Calculated properties

According to r2SCAN meta-GGA, Ga4Sb2SeSn (I-4) has a high-frequency dielectric constant ε∞ (r2SCAN) of 16.47.

According to r2SCAN meta-GGA, CPbZr2 MAX phase has a net magnetic moment μ of 0.00 μB/atom.

At the r2SCAN meta-GGA level, Cu4SnGe (Cmcm) shows a compression modulus of 119 GPa.

At the r2SCAN meta-GGA level, GaLi2Ni (F-43m) shows a crystal density of 4.77 g cm⁻³, a signed distance to the hull of all other phases (positive above) of 16 meV/atom, an atomization energy per atom of 2.92 eV/atom and a density of states at the Fermi level of 0.43 per eV per atom.

According to r2SCAN+rVV10, KNa2Sb (Fm-3m) has a calculated VBM–CBM gap of 1.49 eV. Experimentally, it has a band gap of 1.0 eV.

At the PBEsol+DMFT at 600 K with a fixed double counting level, Fe5Ge (P-3m1) (double counting: fixed, bands: pbesol, kelvin: 600) shows a relative resistivity variation (assumed scattering rate 1/τ → 0.1/τ) of 5 %, a thermoelectric power factor S²σ of the paramagnetic phase at 600 K from DMFT of 0.0 μW/(cm K²) and an electronic thermal conductivity κe in the paramagnetic state at 600 K from DMFT of 11.1 W/(m·K).

According to r2SCAN meta-GGA, Al4GaSb5 (I-4) (temperature: 300) has a r2SCAN-BTE phonon thermal conductivity at 300 K, maximised over all directions of 40.77 W/(m·K), an average lattice thermal conductivity κL at 300 K without isotope scattering (Boltzmann transport equation, r2SCAN) of 41.15 W/(m·K), a Γ_4ph/Γ_total of heat-carrying phonons at 300 K (r2SCAN, BTE) of 14.3 %, a MFP below which phonons contribute 50% of κ_lat at 300 K (r²SCAN, BTE) of 787.9 nm, an a-axis lattice thermal conductivity at 300 K (r2SCAN, phonon BTE) of 40.77 W/(m·K) and a b-axis κl at T = 300 K obtained by solving the BTE with the r²SCAN functional of 40.77 W/(m·K).

At the r2SCAN meta-GGA level, CdTe2Zn (I-42d) shows a high-frequency dielectric constant ε∞ (r2SCAN) of 7.70.

At the r2SCAN meta-GGA level, Sn2SrZn2 (P2_1/m) shows a net magnetic moment μ of 0.00 μB/atom.

According to r2SCAN meta-GGA, the (110) surface of HfAl (P4/mmm) has a work function of 3.82 eV.

According to r2SCAN+rVV10, AgAlHg2S4 (I-4) has a V/N of 23.2 Å3/atom.

According to r2SCAN meta-GGA, the (001) surface of AlS4Y5 (I4/m) has a work function of 2.94 eV.